DFT results

1. Si$_{5}$C$_{3}$ (P$\bar{4}$3m): Tersoff (force field) mixing energy relative to C and Si in the Fd$\bar{3}$m structure 193.4 meV atom⁻¹
2. zincblende silicon carbide: PET-MAD-S 1.6 (machine-learned potential) mixing energy relative to C and Si in the Fd$\bar{3}$m structure -344.5 meV atom⁻¹
3. SiC$_{3}$ (P$\bar{4}$m2): PET-OMat-S (machine-learned potential) (remark: doubtful: the cell and its end members may not have kept one structure) mixing energy relative to C and Si in the Fd$\bar{3}$m structure 419.3 meV atom⁻¹